Calculated properties

formula & symmetry & case & method & remark & formation enthalpy [eV per atom] & experiment \\
\hline
K2TaBr6 & Fm-3m & - & r2SCAN & - & -1.56 & - \\
Rh5Ta & Cmmm, No. 65 & - & PBEsol & - & -0.39 & - \\
CCrGaMo & P-3m1, No. 164 & - & PET-OMat-S (machine-learned potential) & - & -0.15 & - \\
CuMoO4 & P2/c, No. 13 & - & AM05 & doubtful: it includes the strain energy of another functional's geometry & -1.43 & CuMoO4 (P-1): formation enthalpy -225 kcal/mol (298 K) \\
KNaPRb & P6_3mc, No. 186 & - & LDA & - & -0.32 & - \\
CrAl2 & P6/mmm & - & PET-OMat-S (machine-learned potential) & - & 0.04 & - \\
AgAl5Co4 & P4/mmm, No. 123 & - & PET-OMat-S (machine-learned potential) & - & -0.50 & - \\
Al2FeSc & Cmcm, No. 63 & FM & r2SCAN & doubtful: it includes the strain energy of another functional's geometry & -0.32 & - \\
SnSrZn & P-6m2, No. 187 & - & r2SCAN & - & -0.58 & - \\
AlGaN5Sc3 & Imm2, No. 44 & - & HSE06 & - & -1.47 & - \\
Fe3Ni2Pt & Pmma, No. 51 & - & TM & doubtful: it includes the strain energy of another functional's geometry & -0.11 & - \\
GeSb4Se7 & P-3m1 & - & vdW-DF2 & doubtful: it includes the strain energy of another functional's geometry & -0.16 & - \\